Within HLE16, CuAlCl4 (cuprous aluminum tetrachloride) (C2, no. 5) is found to have a mean electronic relative permittivity of 2.400 and a long-wavelength refractive index (mean over directions) of 1.549.